Relaxed structures from a DFT study of CH2NCH2 adsorbed on Pt(111)

They can include metastable forms and reference structures, such as a clean host or a free molecule. Learned potentials proposed many of the starting structures, and made any amorphous part.

A slab (C2H4NPt76), relaxed in rev-vdW-DF2 with the first 38 atoms held:
83
Lattice="12.1874 0 0 -6.0937 10.5546 0 0 0 25" pbc="T T F"
Pt 0 0 6
Pt 4.811 0.555 6
Pt 9.622 1.111 6
Pt 2.245 1.667 6
Pt 7.056 2.222 6
Pt -0.321 2.777 6
Pt 4.49 3.333 6
Pt 9.301 3.889 6
Pt 1.924 4.444 6
Pt 6.735 5 6
Pt -0.641 5.555 6
Pt 4.169 6.111 6
Pt -3.207 6.666 6
Pt 1.604 7.222 6
Pt 6.414 7.777 6
Pt -0.962 8.333 6
Pt 3.849 8.888 6
Pt -3.528 9.444 6
Pt 1.283 9.999 6
Pt 3.207 0.37 8.283
Pt 8.018 0.926 8.283
Pt 0.641 1.481 8.283
Pt 5.452 2.037 8.283
Pt 10.263 2.592 8.283
Pt 2.886 3.148 8.283
Pt 7.697 3.703 8.283
Pt 0.321 4.259 8.283
Pt 5.132 4.814 8.283
Pt -2.245 5.37 8.283
Pt 2.566 5.925 8.283
Pt 7.377 6.481 8.283
Pt 0 7.036 8.283
Pt 4.811 7.592 8.283
Pt -2.566 8.147 8.283
Pt 2.245 8.703 8.283
Pt -5.132 9.258 8.283
Pt -0.321 9.814 8.283
Pt 4.49 10.369 8.283
Pt 6.415 0.727 10.534
Pt 3.866 1.849 10.53
Pt 8.676 2.396 10.534
Pt 1.293 2.967 10.53
Pt 6.109 3.514 10.533
Pt -1.271 4.07 10.533
Pt 3.547 4.635 10.537
Pt 8.35 5.177 10.53
Pt 0.978 5.745 10.536
Pt -1.588 6.853 10.529
Pt 3.227 7.412 10.54
Pt 0.641 8.523 10.535
Pt 2.902 10.178 10.541
Pt 1.611 0.178 10.57
Pt 11.248 1.28 10.558
Pt 5.795 6.312 10.557
Pt -4.162 7.966 10.568
Pt 5.484 9.075 10.596
Pt -1.976 9.62 10.627
Pt 4.862 0.58 12.845
Pt 9.639 1.122 12.838
Pt 2.3 1.724 12.793
Pt 7.091 2.219 12.83
Pt -0.295 2.814 12.831
Pt 4.528 3.345 12.831
Pt 9.332 3.88 12.831
Pt 1.955 4.468 12.831
Pt 6.767 4.971 12.826
Pt -0.599 5.56 12.833
Pt 4.191 6.115 12.836
Pt -3.139 6.629 12.793
Pt 1.634 7.229 12.832
Pt -0.904 8.324 12.845
Pt 3.862 8.893 12.836
Pt 1.31 10.008 12.836
Pt 0.002 0.085 12.928
Pt 6.443 7.698 12.927
Pt -3.463 9.455 13.002
N -4.558 9.331 14.795
C 7.023 8.073 14.93
C -5.43 10.42 14.931
H 1.178 0.799 15.189
H 7.733 7.281 15.197
H 6.105 8.076 15.538
H 5.866 10.214 15.544

A slab (C2H4NPt76), relaxed in rev-vdW-DF2 with the first 38 atoms held:
83
Lattice="12.1874 0 0 -6.0937 10.5546 0 0 0 25" pbc="T T F"
Pt 0 0 6
Pt 4.811 0.555 6
Pt 9.622 1.111 6
Pt 2.245 1.667 6
Pt 7.056 2.222 6
Pt -0.321 2.777 6
Pt 4.49 3.333 6
Pt 9.301 3.889 6
Pt 1.924 4.444 6
Pt 6.735 5 6
Pt -0.641 5.555 6
Pt 4.169 6.111 6
Pt -3.207 6.666 6
Pt 1.604 7.222 6
Pt 6.414 7.777 6
Pt -0.962 8.333 6
Pt 3.849 8.888 6
Pt -3.528 9.444 6
Pt 1.283 9.999 6
Pt 3.207 0.37 8.283
Pt 8.018 0.926 8.283
Pt 0.641 1.481 8.283
Pt 5.452 2.037 8.283
Pt 10.263 2.592 8.283
Pt 2.886 3.148 8.283
Pt 7.697 3.703 8.283
Pt 0.321 4.259 8.283
Pt 5.132 4.814 8.283
Pt -2.245 5.37 8.283
Pt 2.566 5.925 8.283
Pt 7.377 6.481 8.283
Pt 0 7.036 8.283
Pt 4.811 7.592 8.283
Pt -2.566 8.147 8.283
Pt 2.245 8.703 8.283
Pt -5.132 9.258 8.283
Pt -0.321 9.814 8.283
Pt 4.49 10.369 8.283
Pt 6.417 0.729 10.539
Pt 3.854 1.844 10.523
Pt 8.66 2.402 10.531
Pt 6.097 3.514 10.535
Pt 3.529 4.621 10.541
Pt 8.349 5.173 10.538
Pt 0.963 5.727 10.544
Pt 5.777 6.299 10.536
Pt -1.598 6.827 10.54
Pt 3.217 7.4 10.536
Pt -4.165 7.949 10.543
Pt 0.643 8.503 10.539
Pt -1.923 9.616 10.534
Pt 2.89 10.169 10.534
Pt 1.597 0.176 10.568
Pt 11.232 1.293 10.558
Pt 1.272 2.954 10.566
Pt -1.262 4.037 10.588
Pt 5.473 9.104 10.608
Pt 4.825 0.537 12.832
Pt 9.57 1.096 12.796
Pt 2.311 1.672 12.797
Pt 7.051 2.217 12.832
Pt 4.512 3.326 12.834
Pt 9.296 3.883 12.835
Pt 1.941 4.441 12.835
Pt 6.739 4.987 12.834
Pt -0.636 5.547 12.848
Pt 4.181 6.1 12.837
Pt -3.197 6.65 12.839
Pt 1.605 7.202 12.835
Pt 6.428 7.739 12.846
Pt -0.951 8.315 12.833
Pt 3.826 8.854 12.84
Pt -3.499 9.415 12.827
Pt 1.274 9.981 12.833
Pt 6.084 10.525 12.949
Pt -0.32 2.754 12.982
N -0.001 0.602 14.87
C -0.224 2.058 14.919
H -1.19 2.259 15.406
H 0.611 2.545 15.443
H 6.45 9.377 15.821
C -5.909 10.45 15.92
H 0.175 0.371 16.907

A slab (C2H4NPt76), relaxed in rev-vdW-DF2 with the first 38 atoms held:
83
Lattice="12.1874 0 0 -6.0937 10.5546 0 0 0 25" pbc="T T F"
Pt 0 0 6
Pt 4.811 0.555 6
Pt 9.622 1.111 6
Pt 2.245 1.667 6
Pt 7.056 2.222 6
Pt -0.321 2.777 6
Pt 4.49 3.333 6
Pt 9.301 3.889 6
Pt 1.924 4.444 6
Pt 6.735 5 6
Pt -0.641 5.555 6
Pt 4.169 6.111 6
Pt -3.207 6.666 6
Pt 1.604 7.222 6
Pt 6.414 7.777 6
Pt -0.962 8.333 6
Pt 3.849 8.888 6
Pt -3.528 9.444 6
Pt 1.283 9.999 6
Pt 3.207 0.37 8.283
Pt 8.018 0.926 8.283
Pt 0.641 1.481 8.283
Pt 5.452 2.037 8.283
Pt 10.263 2.592 8.283
Pt 2.886 3.148 8.283
Pt 7.697 3.703 8.283
Pt 0.321 4.259 8.283
Pt 5.132 4.814 8.283
Pt -2.245 5.37 8.283
Pt 2.566 5.925 8.283
Pt 7.377 6.481 8.283
Pt 0 7.036 8.283
Pt 4.811 7.592 8.283
Pt -2.566 8.147 8.283
Pt 2.245 8.703 8.283
Pt -5.132 9.258 8.283
Pt -0.321 9.814 8.283
Pt 4.49 10.369 8.283
Pt 1.615 0.176 10.536
Pt 6.419 0.743 10.539
Pt 11.235 1.289 10.524
Pt 3.855 1.849 10.542
Pt 8.67 2.409 10.538
Pt 6.091 3.52 10.536
Pt 8.349 5.18 10.545
Pt 5.78 6.284 10.535
Pt 3.22 7.403 10.533
Pt -4.145 7.946 10.539
Pt 0.644 8.521 10.531
Pt 5.467 9.063 10.538
Pt -1.915 9.618 10.537
Pt 2.895 10.182 10.54
Pt 1.295 2.969 10.565
Pt -1.269 4.084 10.566
Pt 3.494 4.624 10.608
Pt 0.965 5.738 10.56
Pt -1.573 6.822 10.59
Pt 4.831 0.56 12.838
Pt 9.633 1.111 12.832
Pt 2.271 1.64 12.826
Pt 7.075 2.225 12.833
Pt -0.33 2.726 12.798
Pt 4.533 3.325 12.844
Pt 9.312 3.886 12.837
Pt 6.763 5.002 12.84
Pt 4.222 6.135 12.836
Pt -3.186 6.668 12.85
Pt 1.642 7.284 12.794
Pt 6.446 7.78 12.832
Pt -0.943 8.35 12.837
Pt 3.881 8.899 12.834
Pt -3.503 9.434 12.835
Pt 1.303 10.02 12.834
Pt -6.07 10.545 12.831
Pt 1.965 4.458 12.947
Pt -0.607 5.557 12.985
N 1.365 4.637 14.871
C 0.035 5.267 14.921
H -0.669 4.603 15.442
H 0.116 6.248 15.412
H 2.973 3.795 15.824
C 1.992 4.263 15.921
H 1.541 4.414 16.909

A slab (C2H4NPt76), relaxed in rev-vdW-DF2 with the first 38 atoms held:
83
Lattice="12.1874 0 0 -6.0937 10.5546 0 0 0 25" pbc="T T F"
Pt 0 0 6
Pt 4.811 0.555 6
Pt 9.622 1.111 6
Pt 2.245 1.667 6
Pt 7.056 2.222 6
Pt -0.321 2.777 6
Pt 4.49 3.333 6
Pt 9.301 3.889 6
Pt 1.924 4.444 6
Pt 6.735 5 6
Pt -0.641 5.555 6
Pt 4.169 6.111 6
Pt -3.207 6.666 6
Pt 1.604 7.222 6
Pt 6.414 7.777 6
Pt -0.962 8.333 6
Pt 3.849 8.888 6
Pt -3.528 9.444 6
Pt 1.283 9.999 6
Pt 3.207 0.37 8.283
Pt 8.018 0.926 8.283
Pt 0.641 1.481 8.283
Pt 5.452 2.037 8.283
Pt 10.263 2.592 8.283
Pt 2.886 3.148 8.283
Pt 7.697 3.703 8.283
Pt 0.321 4.259 8.283
Pt 5.132 4.814 8.283
Pt -2.245 5.37 8.283
Pt 2.566 5.925 8.283
Pt 7.377 6.481 8.283
Pt 0 7.036 8.283
Pt 4.811 7.592 8.283
Pt -2.566 8.147 8.283
Pt 2.245 8.703 8.283
Pt -5.132 9.258 8.283
Pt -0.321 9.814 8.283
Pt 4.49 10.369 8.283
Pt 1.614 0.178 10.536
Pt 6.419 0.728 10.543
Pt 11.228 1.281 10.539
Pt 8.661 2.394 10.534
Pt 1.287 2.947 10.534
Pt -1.279 4.062 10.539
Pt 8.345 5.177 10.523
Pt 0.964 5.734 10.531
Pt -1.599 6.847 10.535
Pt -4.168 7.954 10.541
Pt 0.652 8.506 10.538
Pt 5.454 9.059 10.544
Pt -1.92 9.632 10.536
Pt 2.893 10.159 10.54
Pt 3.87 1.883 10.609
Pt 6.088 3.509 10.568
Pt 3.535 4.626 10.558
Pt 5.763 6.287 10.566
Pt 3.228 7.37 10.588
Pt 4.825 0.517 12.846
Pt 9.633 1.093 12.833
Pt 2.223 1.632 12.841
Pt 7.086 2.193 12.827
Pt -0.329 2.759 12.833
Pt 9.316 3.87 12.832
Pt 1.874 4.428 12.796
Pt 6.802 5.005 12.796
Pt -0.645 5.55 12.831
Pt -3.185 6.659 12.834
Pt 1.599 7.215 12.835
Pt 6.433 7.774 12.835
Pt -0.957 8.32 12.833
Pt 3.855 8.879 12.847
Pt -3.515 9.433 12.837
Pt 1.294 9.982 12.839
Pt 6.096 10.535 12.835
Pt 4.481 3.303 12.95
Pt 4.172 6.087 12.981
N 4.501 3.938 14.871
C 4.271 5.393 14.919
H 3.305 5.591 15.406
H 5.105 5.882 15.442
H 4.886 2.165 15.824
C 4.712 3.238 15.92
H 4.718 3.719 16.905

A slab (C2H4NPt76), relaxed in rev-vdW-DF2 with the first 38 atoms held:
83
Lattice="12.1874 0 0 -6.0937 10.5546 0 0 0 25" pbc="T T F"
Pt 0 0 6
Pt 4.811 0.555 6
Pt 9.622 1.111 6
Pt 2.245 1.667 6
Pt 7.056 2.222 6
Pt -0.321 2.777 6
Pt 4.49 3.333 6
Pt 9.301 3.889 6
Pt 1.924 4.444 6
Pt 6.735 5 6
Pt -0.641 5.555 6
Pt 4.169 6.111 6
Pt -3.207 6.666 6
Pt 1.604 7.222 6
Pt 6.414 7.777 6
Pt -0.962 8.333 6
Pt 3.849 8.888 6
Pt -3.528 9.444 6
Pt 1.283 9.999 6
Pt 3.207 0.37 8.283
Pt 8.018 0.926 8.283
Pt 0.641 1.481 8.283
Pt 5.452 2.037 8.283
Pt 10.263 2.592 8.283
Pt 2.886 3.148 8.283
Pt 7.697 3.703 8.283
Pt 0.321 4.259 8.283
Pt 5.132 4.814 8.283
Pt -2.245 5.37 8.283
Pt 2.566 5.925 8.283
Pt 7.377 6.481 8.283
Pt 0 7.036 8.283
Pt 4.811 7.592 8.283
Pt -2.566 8.147 8.283
Pt 2.245 8.703 8.283
Pt -5.132 9.258 8.283
Pt -0.321 9.814 8.283
Pt 4.49 10.369 8.283
Pt 11.227 1.294 10.536
Pt 3.863 1.869 10.524
Pt 8.652 2.413 10.523
Pt -1.275 4.072 10.531
Pt 8.334 5.201 10.541
Pt 0.974 5.729 10.528
Pt 5.788 6.313 10.547
Pt -1.602 6.848 10.536
Pt 3.215 7.396 10.539
Pt 0.643 8.512 10.535
Pt 5.456 9.073 10.54
Pt 2.883 10.185 10.532
Pt 1.617 0.173 10.559
Pt 6.394 0.733 10.574
Pt 1.299 2.936 10.573
Pt 6.074 3.53 10.591
Pt 3.556 4.613 10.59
Pt -4.148 8.006 10.606
Pt -1.934 9.627 10.562
Pt 12.172 0.014 12.817
Pt 4.892 0.593 12.814
Pt 9.636 1.131 12.829
Pt 2.229 1.749 12.812
Pt 7.119 2.256 12.832
Pt -0.328 2.808 12.833
Pt 9.319 3.906 12.826
Pt 1.919 4.513 12.835
Pt -0.634 5.572 12.834
Pt 4.183 6.139 12.85
Pt -3.189 6.667 12.847
Pt 1.621 7.24 12.834
Pt -0.939 8.324 12.818
Pt 3.854 8.909 12.829
Pt 1.317 10.001 12.832
Pt 6.752 5.022 12.853
Pt 6.415 7.789 12.856
Pt -3.54 9.41 13.037
Pt 4.51 3.369 13.068
N 3.53 1.1 14.275
C -3.103 10.418 14.83
C 4.064 2.331 14.857
H 2.063 0.036 15.396
H 4.99 2.155 15.423
H 3.304 2.885 15.426
H -2.347 9.858 15.4
